[PBE+SOC] intermetallic TaW2Cu [F-43m, #216]: formation energy from the elements = 0.25 eV per atom